DFT results

monoclinic niobium oxyphosphate was studied in r²SCAN with spin–orbit coupling, where its magnitude of the valence-band spin splitting equals 0.00 meV, its VB spin-splitting coefficient α equals 0.00 eV Å, its spin-orbit-induced spin splitting in the conduction band equals 0.00 meV and its k-linear conduction-band spin-splitting coefficient equals 0.00 eV Å.
Within r²SCAN+rVV10, Ba₂CaAg₃Bi₄ (space group P4̄m2) is found to have a reflectivity (450 nm) of 48 %, a reflectivity (550 nm) of 43 %, a reflectivity (633 nm) of 40 % and a reflectivity (650 nm) of 39 %.